Calculated properties

compound  case  method  remark  result
cubic NiO(001) surface  6.3 Å slab  RPBE  not the ground state  N(E) within ~0.2 eV of EF 0.769 states/eV per atom; near-EF spin polarization -14.22 %; maximum local spin moment 1.427 μ_B
WC-type SZr(11-20) surface  3.5 Å slab  PW91  doubtful: it includes the strain energy of another functional's geometry  surface energy per unit area 1.43 J/m^2